{"formula": "reaction Rh(C2H4)2(Cp)* → Rh(C2H4)(Cp)* + C2H4* on Rh(111) precovered with 7.6 CO per nm²", "case": "1.57 nm² cell", "xc": "r²SCAN+rVV10//rev-vdW-DF2", "remark": "the same calculation in rev-vdW-DF2 missed its lab check on clean surfaces' barriers; the slab's lower magnetic state isn't used", "Ea from the adsorbed reactant [eV]": 2.28, "ΔETS relative to the clean surface (gas-phase reference for both) [eV]": -0.15}
{"formula": "(CH3)2NNH2(a) → CH3N(CH2)NH2(a) + H(a) on Ru(0001) precovered with 1.3 2,3-dimethylbutadiene/nm²", "case": "1.59 nm² cell, dmbd: 2,3-dimethylbutadiene", "xc": "rev-vdW-DF2", "remark": "this method missed its lab check on clean surfaces' barriers", "Ea from the adsorbed reactant [eV]": 0.62}
{"formula": "splitting of CH2CCH* into CH2C* + CH* on the mixed aluminum/ruthenium-terminated RuAl(110) surface", "xc": "RPBE//rev-vdW-DF2", "Ea from the adsorbed reactant [eV]": 0.99}
{"formula": "Mo(C6H6)2* fragmentation step giving Mo(C6H6)* + C6H6* on an Mo(111) slab", "xc": "optB88-vdW//rev-vdW-DF2", "remark": "the same calculation in rev-vdW-DF2 missed its lab check; the path may rise further; only an estimate, as no saddle converged", "Ea from the adsorbed reactant [eV]": 1.53, "ETS relative to the gas-phase reactant [eV]": 0.16}
{"formula": "reaction Cu(iPr-amd)* → Cu* + iPr-amd* on Al-terminated θ-CuAl2(001) precovered with 1.1 iPr-amd per nm²", "case": "1.83 nm² cell, iPr-amd: N,N'-diisopropylacetamidinate", "xc": "r²SCAN+rVV10//rev-vdW-DF2", "remark": "the same calculation in rev-vdW-DF2 missed its lab check on clean surfaces' barriers; the barrier may be too high, as the path starts above the reactants' lowest state; the saddle has no imaginary mode on a rigid slab; the surface itself rearranges; the layer rearranges into a higher form than its reference, and a lower one may exist", "Ea from the adsorbed reactant [eV]": 1.18, "ETS relative to the gas-phase reactant [eV]": -3.60, "ΔETS relative to the clean surface (gas-phase reference for both) [eV]": 0.34}
{"formula": "reaction Ir(EtCp)(cod)* → Ir(cyclo[CCH2CH2CHCHCH2CH2CH])(EtCp)* + H* on Ir(100)", "case": "cod: 1,5-cyclooctadiene", "xc": "r²SCAN+rVV10//rev-vdW-DF2", "remark": "the same calculation in rev-vdW-DF2 missed its lab check", "Ea from the adsorbed reactant [eV]": 0.60, "ETS relative to the gas-phase reactant [eV]": -1.63}
{"formula": "the reaction CHCHCH* → C2H2* + CH* on Pt(111)", "xc": "r²SCAN+rVV10//rev-vdW-DF2", "remark": "the same calculation in rev-vdW-DF2 missed its lab check", "Ea from the adsorbed reactant [eV]": 1.14}
{"formula": "reaction Ni(dmap)2* → Ni(CH3N(CH3)CH2C(CH3)O)(dmap)* + H* on Al/Ni-terminated NiAl(110) precovered with 1.8 dmap per nm²", "case": "1.64 nm² cell, dmap: 1-dimethylamino-2-propoxide", "xc": "RPBE//rev-vdW-DF2", "remark": "the barrier may be too high, as the path starts above the reactants' lowest state; the layer rearranges into a higher form than its reference, and a lower one may exist; the search may have missed a lower arrangement of the layer; the reactant is unbound in this method, so this means little", "Ea from the adsorbed reactant [eV]": 2.26}
{"formula": "the reaction CH3N(C)CH2CN(CH)CH3* → CH3N(C)CH2CNCH3* + CH* on Co(0001)", "xc": "RPBE//rev-vdW-DF2", "Ea from the adsorbed reactant [eV]": 0.56}
{"formula": "reaction HBr* → Br* + H* on Si-terminated Mo3Si(110) precovered with 7.4 Br per nm²", "case": "1.35 nm² cell", "xc": "RPBE//rev-vdW-DF2", "remark": "the layer rearranges into a higher form than its reference, and a lower one may exist", "Ea from the adsorbed reactant [eV]": 1.53, "ETS − E(separately adsorbed products) [eV]": 1.02, "ETS relative to the gas-phase reactant [eV]": 1.59}
{"formula": "the reaction AlClI2* → AlClI* + I* on Al-terminated D023-ZrAl3(110)", "xc": "RPBE//rev-vdW-DF2", "remark": "the saddle is mainly another motion than the bond's breaking", "Ea from the adsorbed reactant [eV]": 0.02, "ETS relative to the gas-phase reactant [eV]": -1.51}
{"formula": "the reaction Si2Cl6* → SiCl2SiCl3* + Cl* on Si-terminated CoSi2(111) precovered with 1.3 iPr-amd per nm²", "case": "1.49 nm² cell, iPr-amd: N,N'-diisopropylacetamidinate", "xc": "r²SCAN+rVV10//rev-vdW-DF2", "remark": "the same calculation in rev-vdW-DF2 missed its lab check on clean surfaces' barriers", "Ea from the adsorbed reactant [eV]": 0.62, "ETS relative to the gas-phase reactant [eV]": 0.07}
{"formula": "Si2H6* → 2 SiH3* over Si-terminated tetragonal MoSi2(112) bearing 4.8 Cl atoms/nm²", "case": "1.24 nm² cell", "xc": "optB88-vdW//rev-vdW-DF2", "remark": "the same calculation in rev-vdW-DF2 missed its lab check on clean surfaces' barriers; the surface itself rearranges; the layer rearranges into a higher form than its reference, and a lower one may exist; DFT didn't follow the whole path; further bonds break past the saddle", "Ea from the adsorbed reactant [eV]": 1.14, "ETS − E(separately adsorbed products) [eV]": 1.57, "ETS relative to the gas-phase reactant [eV]": 0.69, "ΔETS relative to the clean surface (gas-phase reference for both) [eV]": 0.49}
{"formula": "reaction PtCl2(CO)2* → PtCl2(CO)* + CO* on Si-terminated PtSi(011) (axes b < a < c) precovered with 2.5 H per nm²", "case": "1.58 nm² cell", "xc": "RPBE//rev-vdW-DF2", "remark": "a pose with a barely broken bond is lower; an adsorbed state may be short-lived; it may split as it lands; a lower path, on which other bonds change too, may exist", "Ea from the adsorbed reactant [eV]": 0.28}
{"formula": "the reaction TiI4* → TiI3* + I* on Al-terminated Al3Ti(110) precovered with 3.6 CH3CH(CH2)CH3 per nm²", "case": "1.4 nm² cell", "xc": "optB88-vdW//rev-vdW-DF2", "remark": "the same calculation in rev-vdW-DF2 missed its lab check on clean surfaces' barriers; it may split as it lands", "Ea from the adsorbed reactant [eV]": 0.98}
{"formula": "adsorbed Si2H6 → adsorbed SiH3SiH2 + adsorbed H on Co/Si-terminated CoSi(100) bearing 2.6 acac ligands per nm²", "case": "1.56 nm² cell, acac: acetylacetonate", "xc": "optB88-vdW//rev-vdW-DF2", "remark": "the same calculation in rev-vdW-DF2 missed its lab check on clean surfaces' barriers; the surface itself rearranges; the layer rearranges into a higher form than its reference, and a lower one may exist; it may split as it lands", "Ea from the adsorbed reactant [eV]": 0.27}
{"formula": "reaction AlCpI2* → AlI2* + (Cp)* on Al/Rh-terminated RhAl(110)", "xc": "optB88-vdW//rev-vdW-DF2", "remark": "the same calculation in rev-vdW-DF2 missed its lab check; an adsorbate's ring lies on the surface, and has nearly left its metal; the barrier may be far too high, as the path may not begin at the reactant's lowest pose; only an estimate, as no saddle converged", "Ea from the adsorbed reactant [eV]": 0.33}
{"formula": "splitting of Hf(NH2)F2* into HfF2* + NH2* on the mixed hafnium/nitrogen-terminated HfN(100) surface", "xc": "r²SCAN+rVV10//rev-vdW-DF2", "remark": "the same calculation in rev-vdW-DF2 missed its lab check", "Ea from the adsorbed reactant [eV]": 1.14}
{"formula": "the reaction cyclo[CH2CH2CH2CH2CH2CH]* → cyclo[CH2CH2CH2CH2CHCH]* + H* on Si-terminated Mo5Si3(110)", "xc": "optB88-vdW//rev-vdW-DF2", "remark": "the same calculation in rev-vdW-DF2 missed its lab check; the barrier may be too low, as DFT didn't follow the whole path", "Ea from the adsorbed reactant [eV]": 1.18}
{"formula": "transfer of one chlorine atom from SiHCl3* to the surface, leaving SiHCl2*, on Ni/Si-terminated NiSi(111) at an initial coverage of 7.8 Ni* per nm²", "case": "1.16 nm² cell", "xc": "optB88-vdW//rev-vdW-DF2", "remark": "the same calculation in rev-vdW-DF2 missed its lab check on clean surfaces' barriers; an adsorbed state may be short-lived; it may split as it lands; only an estimate, as no saddle converged", "Ea from the adsorbed reactant [eV]": 0.18}
{"formula": "adsorbed CHCHCC splitting into adsorbed C2H2 and C2 on the η2-CuAl(001) slab (Al/Cu-terminated, axes b < c < a)", "xc": "optB88-vdW//rev-vdW-DF2", "remark": "the same calculation in rev-vdW-DF2 missed its lab check", "Ea from the adsorbed reactant [eV]": 1.11}
{"formula": "the reaction Si2H6* → 2 SiH3* on Si-terminated C54-TiSi2(111) precovered with 15.4 F per nm²", "case": "1.36 nm² cell", "xc": "RPBE//rev-vdW-DF2", "remark": "the surface itself rearranges; the layer rearranges into a lower form than its reference; it may split as it lands; the layer has a lower arrangement that the search missed; counts from the reactant's rearranged layer; the top may be too high, as its layer is in a higher form than the reactant's; may include a further rebuilding of the surface; only an estimate, as no saddle converged; the reactant is unbound in this method, so this means little", "Ea from the adsorbed reactant [eV]": 3.29}
{"formula": "reaction Ti(N(CH3)2)3(Cp)* → Ti(cyclo[CCHCHCHCH])(N(CH3)2)3* + H* on N/Ti-terminated TiN(100)", "xc": "RPBE//rev-vdW-DF2", "remark": "the reactant is unbound in this method, so this means little", "Ea from the adsorbed reactant [eV]": 0.95}
{"formula": "reaction Si2Cl6* → SiCl2SiCl3* + Cl* on Ni-terminated δ-Ni2Si(100) (axes b < a < c) precovered with 1.9 PF3 per nm²", "case": "1.05 nm² cell", "xc": "RPBE//rev-vdW-DF2", "remark": "the reactant is unbound in this method, so this means little", "Ea from the adsorbed reactant [eV]": 0.58}
{"formula": "reaction Si(CH3)3(OCH(CH2N(CH3)2)(CH3))* → dmap* + Si(CH3)3* on Ni(111)", "case": "dmap: 1-dimethylamino-2-propoxide", "xc": "r²SCAN+rVV10//rev-vdW-DF2", "remark": "the same calculation in rev-vdW-DF2 missed its lab check", "Ea from the adsorbed reactant [eV]": 1.18, "ETS relative to the gas-phase reactant [eV]": -0.57}